crystal & symmetry & theory & electric field gradient (EFG) Vzz at platinum nuclei [×10²¹ V/m²] & electric field gradient asymmetry η at the platinum nucleus \\
\hline
PtNi4V5 & P4/mmm & r2SCAN & 7.44 & 0.00 \\